Calculated properties

Crystal  Symmetry  Case  Theory  Remark  Specific surface energy [J/m2]
cubic Na4ZnGa12P10  I-43m  (3 2 1) surface plane  r2SCAN  perhaps lowered by a distortion  0.8
AlWO4  C2/m  (31-1) surface  r2SCAN  -  1.5
BaLaSbTe  R3m  (11-20) surface  r2SCAN  -  0.7
CdZnGe2P4  I-4  (211) surface  r2SCAN  -  0.9
D019 ZrNi3  -  (0001) surface plane, spin polarization neglected  r2SCAN  -  2.2
rhombohedral Ti5Ge2N8  R-3m  (0001) surface plane  r2SCAN  -  0.1
MgSc2S3  Immm  (010) surface  r2SCAN+rVV10  -  0.8
tetragonal Ta2GeSi3  P4mm  (1 0 2) surface plane  r2SCAN  -  2.0
triclinic Mg4ZrN4  P-1  (0 1 0) surface plane  r2SCAN  -  1.5
Cu5S2Cl3  C2  (011) surface  PBEsol  -  0.2
cubic Na2PdSn  F-43m  (3 3 1) surface plane  r2SCAN  -  0.4
hexagonal Sc2SiBSe  P63/mmc  (11-23) surface plane  r2SCAN  -  1.3